{"compound": "Sc3GaO", "space_group": "P63/mmc", "method": "PBEsol", "energy of formation [eV/atom]": -1.6}